Crystal, Case, Functional, Remark, Result
an O vacancy with added N near the interface of amorphous HfO2 on amorphous InGa3Zn2O8, 0.1 Å into the amorphous HfO2 from interface 2, DFT (r2SCAN), one site in one model; the defect moves or rebonds away from this site; a lower structure may be missing; includes a wider rearrangement of the stack; not checked against measurements, "binding energy with respect to atomic N (positive = exothermic binding), q = +2 → +2 1.69 eV"
amorphous Ga-Zn oxide (Ga:Zn = 1:1), -, DFT (r2SCAN), a learned potential made the glass, percentage of O atoms with coordination number 2 1 %; percentage of O atoms with coordination number 3 65 %; percentage of O atoms with coordination number 4 34 %